DFT results

the Wannier-Mott model (on r2SCAN's masses and permittivity) predicts that cubic Zn4Se3S (P-43m) (remark: by the Wannier-Mott model) has a calculated electron–hole binding energy counted in the optical gap E_opt of 0.04 eV. PBEsol gives tetragonal IrLa4 (I41/amd) an E_f of -0.31 eV/atom.